- HCOO/Co(0001), 0.85 nm² cell: RPBE//rev-vdW-DF2 (remark: not checked against measurements) ΔEf per adsorbate at θ = 8.2 nm⁻² (ref. H2O(g), CH4(g), H2(g)) 2.32 eV, ΔEf per adsorbate at θ = 9.4 nm⁻² (ref. H2O(g), CH4(g), H2(g)) 2.62 eV, ΔEf per adsorbate at θ = 10.6 nm⁻² (ref. H2O(g), CH4(g), H2(g)) 2.92 eV
- rutile GeO2 (P4_2/mnm, no. 136), V_Ge, charge -1, spin 1/2, about Cs symmetry, nucleus: Ge with 6 O at 1.73 to 2.03 Å, 2.86 Å from the atom with the most spin: DD-PBE0 on HSE06 geometries (remark: the state is in doubt; the isotropic part lacks core polarization) isotropic ⁷³Ge hyperfine constant 3.49 MHz, anisotropic ⁷³Ge hyperfine coupling constant b (A∥ = a + 2b) 0.13 MHz